Calculated properties

compound	space group	method	ΔE relative to Pa-3 [meV/atom]
fluorite-type silicon(IV) oxide	Fm-3m	MACE-MPA-0 (machine-learned potential)	583.9
hcp elemental gallium	-	MACE-MPA-0 (machine-learned potential)	-11.46